Calculated properties

[r2SCAN with semicore states] a-InGaZnO4 cooled at a rate of 270 × 10¹² K/s, O atom (bonded to 2 Ga and 1 Zn at 1.83 to 1.95 Å), defect-free, quenched sample 4 (remark: such values missed their lab check; a learned potential made the glass): ¹⁷O quadrupole coupling constant (C_Q) = 5.74 MHz